First-principles data

optB86b-vdW predicts that vacancy-ordered double perovskite cesium hexabromopalladate(IV) in Fm-3m has an energy of decomposition with release of solid Br of 0.48 eV per Br atom.
r²SCAN+rVV10 predicts that rubidium tetrabromopalladate in Cmce has an energy of decomposition with release of solid Br of 0.69 eV per Br atom and a mass fraction released as Br in the first step of 26.8 %.
r²SCAN+rVV10 gives Cs2PdBr4 in Cmce an energy of decomposition with release of solid Br of 0.73 eV per Br atom and a mass fraction released as Br in the first step of 23.1 %.